Computed values

At the HSE06 level, La₄Cu₃Ge [Pmm2, no. 25] (ε_biax = +2.4% in the (001) plane) (remark: without LO-TO splitting) shows a highest optical phonon frequency at Γ of 144 cm⁻¹.
At the HSE12s level, Pt2IrZn [Cmmm] (remark: without LO-TO splitting) shows a highest optical phonon frequency at Γ of 206 cm⁻¹.
At the PBEsol level, ZrHf₂Ru₃ [P4/mmm, no. 123] (remark: without LO-TO splitting) shows a highest optical phonon frequency at Γ of 251 cm⁻¹.
At the r²SCAN level, InCl [P6₃/mmc, no. 194] (remark: without LO-TO splitting) shows a highest optical phonon frequency at Γ of 85 cm⁻¹.
At the PBEsol level, HfPtRhIn [F4̄3m, no. 216] (remark: without LO-TO splitting) shows a highest optical phonon frequency at Γ of 162 cm⁻¹.
At the PET-MAD-S 1.6 (machine-learned potential) level, NbTa₂W₃ [Amm2, no. 38] (remark: without LO-TO splitting) shows a highest optical phonon frequency at Γ of 198 cm⁻¹.
At the HSE12s level, Au₃AgBi₂ [I4/mmm, no. 139] (remark: without LO-TO splitting) shows a highest optical phonon frequency at Γ of 129 cm⁻¹.
According to PBEsol, Cu₂CdSiSTe₂Se [Cm, no. 8] (shear strain of +3.6% between the [100] and [010] directions) (remark: without LO-TO splitting) has a highest optical phonon frequency at Γ of 428 cm⁻¹.